Simulation summary

* a-SiO2 terminated by OH at an areal density of 4.1 nm⁻², band of the bend of OH bonded to Si (mixed with the Si-O stretch of OH bonded to Si; motion of the slab's own bonds; the 3rd highest in wavenumber of 3 such; 2 modes per cell) at the reacting site before the step O-H* + SiH3(NiPr2) → O-SiH3* + HNiPr2, A_cell = 1.5 nm²: PBEsol (remark: such values missed their lab check in r2SCAN+rVV10; one small patch, and a learned potential made the glass) intensity-weighted band center in the harmonic approximation 843 cm⁻¹